First-principles data

crystal  theory  limiting pore aperture [Å]
proton form of cadmium-substituted GaPO4 of framework type ATO  r2SCAN-D4 geometry with tabulated atomic radii  3.6